Calculated properties

- surface reaction CH3CH2I_ads → C2H5_ads + I_ads on Ru(0001) with 2.0 × 10¹⁴ cm⁻² of preadsorbed CH2CHCHCH2, 1.02 nm² cell: harmonic transition-state theory on optB88-vdW//rev-vdW-DF2 (remark: the same calculation in rev-vdW-DF2 missed its lab check on clean surfaces' barriers; the barrier may be too low, as DFT didn't follow the whole path) log10 kf(200 °C) in s⁻¹ 11.5, log10 kf(300 °C) in s⁻¹ 11.9, log10 kf(400 °C) in s⁻¹ 12.1, log10 of the reverse reaction rate per site in s⁻¹ at unit coverages and 300 °C -1.8
- elemental silicon, pair made of substitutional Pt and the Na interstitial (Pt_{Si}–Na_{i}), charge -1, atom: Si with 3 Si at 2.28 to 2.48 Å, 1 Pt at 2.36 Å and 1 Na at 2.54 Å, 2.4 Å from the defect: r2SCAN ΔSCF (remark: such values missed their lab check; the ground state's spin is unsure; one k-point can split like atoms by about 0.3 eV; the frozen core may make Si's shifts 10 to 20% too large) Si 2p core-level binding energy shift from the defect-free crystal -0.55 eV, initial-state component of the silicon 2p XPS chemical shift, referenced to the defect-free host -0.41 eV, final-state term of the Si 2p CLS (referenced to the defect-free bulk) -0.14 eV
- fluorinated anatase TiO2(101), with 10.3 F per nm², reaction Ti* + F* + H(Me2amd)(g) → Ti(Me2amd)* + HF(g) (Me2amd = N,N'-dimethylacetamidinate) at a top Ti atom (originally bonded to 4 O and 2 F), 1.16 nm² cell: rev-vdW-DF2//r2SCAN+rVV10 (remark: not checked against measurements) reaction energy ΔE for taking up the ligand 0.28 eV
- iridium (Fm-3m), solute element Ru at the (111)-oriented free surface, unreconstructed, with the B step (close-packed, with a triangular microfacet), on the vicinal (332) surface with terraces 12.5 Å wide, one Ru per 8.1 Å of step, with Ru in place of a step-edge Ir atom: DFT-PBEsol (remark: converged only to about 0.04 eV) work-function shift Δφ with respect to the clean surface 0.11 eV
- nitrided 4H-SiC(11-20)/SiO2 stack, N atom (bonded to 1 H at 1.03 Å and 3 Si at 1.84 to 1.87 Å; bonded to the added H; 1.1 Å into the 4H-SiC from the interface) at interstitial H (charge +1; 1.9 Å into the 4H-SiC from the interface) in a stack: DFT-HSE06 (remark: one small model of the interface) q_N (IAO, ground state) -0.91 e
- ligand-exchange pathway from RhH2F4 + SiH4 to RhH3F3 + SiH3F in the gas phase: r2SCAN-D4//ωB97X-D3(BJ) (remark: not checked against measurements; a species has a lower, rearranged form; a species is a high-lying quartet, not what would really form) H(products) − H(reactants) at 298 K -238.5 kJ mol⁻¹
- amorphous gallium zinc oxide with an atomic Ga:Zn ratio of 1:2, Zn atom (bonded to 4 O at 1.92 to 2.05 Å) (the higher in coupling of 2 such), defect-free, quenched sample 5: HSE06 on r2SCAN geometries (remark: such values missed their lab check; a learned potential made the glass) C_Q(⁶⁷Zn) 19.0 MHz
- MgO (Fm-3m), Ti on Mg's site next to interstitial H, charge -1, spin 1, about C3v symmetry, nucleus: O with 5 Mg at 2.05 to 2.12 Å and 1 Ti at 2.23 Å, 2.23 Å from the atom with the most spin, mean of 3 alike: r2SCAN on HSE06 geometries eQV_zz/h at the ¹⁷O nucleus -0.14 MHz, ∫(ρ↑ − ρ↓) dV over the atom's Voronoi cell 0.035 electrons
- α-cristobalite SiO2(101) with 4.9 single silanols per nm², band of the umbrella of CH3 bonded to Si (3 modes per cell) at the reacting site before the step O-SiMe3* + ZnEt2 → O-ZnEt* + SiMe3Et (earlier: SiMe3(NMe2) binds at O-H and loses NMe2 as HNMe2), 1.6 nm² cell: DFT-PBEsol (remark: not checked against measurements) out-of-plane IR intensity per cell 19 km/mol
- surface reaction SiCl3CH3_ads → SiCl2CH3_ads + Cl_ads on CoSi2(110), Co/Si termination: harmonic transition-state theory on RPBE//rev-vdW-DF2 log10 of the reverse reaction rate per site in s⁻¹ at unit coverages and 300 °C 0.3, log10 of the reaction probability per incident gas molecule at 300 °C -15.8
- SiH2CH3 adsorbed on Si-terminated PtSi(011) (axes b < a < c) precovered with 5.1 F per nm², 1.58 nm² cell: rev-vdW-DF2 (remark: this method missed its lab check on clean surfaces) formation energy referenced to gas-phase CH4, SiH4 and H2 -0.22 eV, E_ads − E_ads(clean surface), positive if weaker 0.56 eV
- clean (010) face of orthorhombic NiSi (Pnma, shortest axis b), C atom (bonded to 3 H and B, and to Si of the surface) of intact adsorbed BMe3, coverage 0.89 per nm²: PBEsol ΔSCF on r2SCAN+rVV10 geometries (remark: not checked against measurements; the thin slab distorts; the surface is metastable, as it has a lower form) core-level C 1s binding-energy shift (relative to C bonded to 3 H and B in gaseous BMe3, after adding the adsorbate-free surface's work function) -0.79 eV
- HfO2(-111) (monoclinic, hydroxylated, 2.3 terminal OH nm⁻² + 2.3 bridging OH nm⁻²), N atom (bonded to 2 C and Si, and to Hf of the surface) of intact adsorbed SiH3(NEt2), coverage 0.76 per nm²: PBEsol ΔSCF on r2SCAN+rVV10 geometries (remark: its lab check passed, but had no case like this) binding energy Eb of the nitrogen 1s level with respect to the vacuum level of the surface without adsorbates (calibrated to one measured line) 403.17 eV
- pristine NiAl(110), ordered monolayer of the phosphonic acid C12H27O3P (R-PO(OH)2 → RPO3* + H2, R = dodecyl), 4.33 molecules per nm², 1 per cell: rev-vdW-DF2 (remark: this kind of calculation missed its lab check; such tilts were far too large) polar angle of the tail axis measured from the substrate normal 40 °
- zirconium(IV) carbide (Fm-3m), vacancy-mediated Mn diffusion, on C's site, paired with a vacancy of C: RPBE on r2SCAN geometries Mn magnetic moment at the saddle point 2.05 Bohr magnetons
- ligand-exchange equilibrium [Zr(OH)4(H2O)2] + C7H6O3 ⇌ [Zr(C7H5O3)(OH)3(H2O)2] + H2O in water, ligand, in any protonation state: salicylate: ωB97M-V/SMD//B3LYP-D4 with 12 explicit outer waters (remark: not checked against measurements, and ωB97M-V/SMD's mean absolute error on binding constants is 2.5 log units) base-10 logarithm of the equilibrium constant at 25 °C 6.9, standard Gibbs free energy of reaction at 25 °C -39.4 kJ mol⁻¹
- clean (110) surface of molybdenum, O atom (in Cl3OW; bonded to W, and to Mo of the surface) of reacted WOCl4 (split into Cl3OW (on Mo) and Cl (on Mo)), coverage 0.89 per nm²: r2SCAN ΔSCF on r2SCAN+rVV10 geometries (remark: its lab check passed, but had no case like this; other products may be lower) O 1s core-level binding energy relative to EF (calibrated against one experimental peak) 530.18 eV
- amorphous indium gallium oxide with an atomic In:Ga ratio of 1:5, Ga atom (bonded to 5 O; to 4 O without the defect; 2.75 Å from the defect) at interstitial H (charge -1; as a hydroxyl; nearest metals Ga at 2.6 Å, Ga at 2.7 Å, Ga at 2.8 Å, Ga at 2.9 Å and Ga at 3.0 Å): DFT-r2SCAN (remark: not checked against measurements; a learned potential made the glass; metals trap two of the electrons, and in HSE06 such forms are almost never as stable as charge +1; includes a lasting rearrangement of the glass; without the cell's charged background, about 0.2 eV higher per unit of positive charge; with the core hole its sign may differ) initial-state Ga 1s core-level binding energy shift relative to the Ga average in the defect-free film -0.07 eV, initial-state contribution to the Ga 1s binding energy shift, referenced to the same atom with no defect present -0.27 eV
- the aqueous cleavage of the Ge-Si bond of Ge(SiH3)(OH)2-SiH3 (a cluster model of SiGe) by HF, 2 further explicit waters, etchant at 1 mol/L, direct path with no adduct: PBE0-D3(BJ)/SMD//B3LYP-D4 (remark: this method missed its lab check; ωB97M-V's barriers for Ge and SiGe are far above those from measured etch rates) Gibbs free energy barrier at 25 °C (largest rise from the reactants or any preceding minimum) 157.2 kJ mol⁻¹, lg(k/s⁻¹) per bond from Eyring theory at 25 °C and c(etchant) = 1 mol/L -14.7
- ditungsten nitride (I41/amd), freestanding [100]-oriented nanowire, 0.46 nm in diameter,, 6 atoms per repeat, as W4N2: DFT-r2SCAN (remark: not checked against measurements; magnetic here, unlike the bulk, perhaps spuriously) formation energy per atom relative to the parent bulk crystal at 0 K 1.728 eV per atom, effective surface energy γ_eff at 0 K (excess energy per nominal area) 2.65 J m-2
- AlN(10-10) with one NH2 on each surface Al atom and one H on each surface N atom, C atom (in C5H7O2, which has no bond to the surface; bonded to 3 H and C; one of 2 alike) of reacted acetylacetone (enol) (split into C5H7O2 (with no bond to the surface) and H (on N)), coverage 1.08 per nm²: r2SCAN on r2SCAN+rVV10 geometries (remark: other products may be lower) ground-state q_Bader(C) -0.01 e, final-state partial charge on C from Bader analysis, including the charge of the core hole -1.12 e, extra electrons in the adsorbate's Bader volumes with the core hole relative to the ground state (overestimate of charge transfer) 0.09, initial-state ΔBE(C 1s) range across like atoms (max − min) 0.08 eV
- a-InGaZnO (In:Ga:Zn = 1:1:4), In atom (bonded to 6 O; 3.96 Å from the defect) at an O vacancy holding one H (charge -1; as H on metal; the missing O was bonded to 1 Ga and 2 Zn; nearest metals Zn at 1.4 Å, Ga at 1.8 Å, Zn at 2.0 Å, Zn at 3.4 Å and In at 3.6 Å): DFT-r2SCAN (remark: such values missed their lab check, which had only other elements; a learned potential made the glass; it may ionize in a larger cell; metals trap two of the electrons, and in HSE06 such forms are almost never as stable as charge +1) quadrupole coupling constant C_Q of ¹¹⁵In 230 MHz, ηQ 0.80
- thermal ALD of CuAl on Al/Cu-terminated η2-CuAl(001) (axes b < c < a) from [Cu(iPr-amd)]2, then AlI3, then H2, doses: 10 Pa for 2 s then 100 Pa for 10 s then 100 Pa for 10 s, with 5 s purges, iPr-amd: N,N'-diisopropylacetamidinate: a mean-field microkinetic model on RPBE//rev-vdW-DF2 (worse than guessing on published processes) (remark: this model missed its lab check; growth from the precursor alone may be false; the precursor already loosens a ligand as it lands; the model has no sink for the precursor's carbon, so any that stays limits growth; no growth of CuAl; that may be false, as this functional puts deposition too far uphill; not yet steady) net Al deposition per ALD cycle at 100 °C 0.00 atoms/nm², net Cu deposition per ALD cycle at 100 °C 0.017 atoms/nm²
- the reaction Pt(CH3)2(CO)2* + O* → Pt(CH2)(CH3)(CO)2* + OH* on Pt(111): harmonic transition-state theory on r2SCAN+rVV10//rev-vdW-DF2 (remark: the same calculation in rev-vdW-DF2 missed its lab check on barriers; a bond is so stretched that an adsorbate may be little more than its pieces; a ligand is bound by another atom than usual) log10 of the reverse reaction rate per site in s⁻¹ at unit coverages and 300 °C -2.1
- aqueous Ge-Si scission with HF2⁻ as the etching species (GeH2(SiH3)-SiH3 cluster for SiGe), 2 further explicit waters, etchant at 1 mol/L, direct path with no adduct: DLPNO-CCSD(T)/CBS//B3LYP-D4 plus ωB97M-V/SMD solvation (remark: this method missed its lab check; the change with temperature is unreliable; ωB97M-V's barriers for Ge and SiGe are far above those from measured etch rates) lg(k/s⁻¹) per bond from Eyring theory at 80 °C and c(etchant) = 1 mol/L -14.0
- α-aluminum(III) oxide (R-3c), pair made of Cl on the O site and N on the O site (Cl_{O}–N_{O}), charge +1, spin 1/2, about C1 symmetry, nucleus: Al with 5 O at 1.85 to 2.00 Å and 1 N at 1.91 Å, 1.91 Å from the atom with the most spin: DD-PBE0 on HSE06 geometries ²⁷Al CQ -5.53 MHz, ∫(ρ↑ − ρ↓) dV over the atom's Voronoi cell 0.003 electrons
- amorphous In-Ga oxide (In:Ga = 1:1), In atom (bonded to 6 O at 2.14 to 2.32 Å), defect-free, quenched sample 8: DFT-r2SCAN (remark: such values missed their lab check, which had only other elements; a learned potential made the glass) quadrupole coupling constant C_Q of ¹¹⁵In 120 MHz, ηQ 0.69
- polar orthorhombic (Pca21) HfO2 with Ti on 12.5% of the cation sites, (111) film at 0% biaxial strain, one quasi-random Hf28Ti4O64 cell, uniform polarization reversal with oxygen crossing the cation planes, through Pbcm: DFT-r2SCAN (remark: the same calculation in r2SCAN+rVV10 missed its lab check; real films switch at far lower fields) intrinsic Ec from the steepest slope of the path (forward) 16.0 MV/cm, Ec,int from the path's maximum slope, backward direction 16.4 MV/cm
- S GB diffusion, Σ5 (001) twist boundary in fcc Cu: DFT-r2SCAN (remark: this method missed its lab check) excess energy of S on a substitutional site over the most favorable S configuration there 0.00 eV, substitutional sulfur–copper vacancy pair energy relative to the most stable sulfur state there 0.19 eV, E(S interstitial or interstitialcy) − E(most stable S state there) 0.20 eV
- bond scission in Ta(CH3O)(NH2)* to give Ta(CH3O)* and NH2* on the N-terminated ε-TaN(10-11) slab: RPBE//rev-vdW-DF2 (remark: this method puts whole depositions too far uphill) ΔE_rxn (species adsorbed separately) -0.13 eV
- extra Y atom in H-free amorphous silicon oxycarbide with 9% C, mean over cells' lowest sites: DD-PBE0 on r2SCAN geometries (remark: not checked against measurements; the glass is a bond-switching model; a charge between them is left out, as it didn't stay on the guest) (+3/+1) level relative to the valence band maximum 3.54 eV
- indium gallium zinc oxide (P2/m), pair made of Al on the Ga site and a Zn vacancy (Al_{Ga}–V_{Zn}), with its cations ordered, net spin 0 μB at charge 0 and 1 μB at charge -1, in a metastable form at charge 0: DFT-HSE06 (remark: one charge is never the lowest (negative U); may be a broken-symmetry spin state) ΔQ in the one-dimensional configuration coordinate diagram (0/-1) 4.96 amu^½ Å, max. atomic displacement, 0/-1 0.28 Å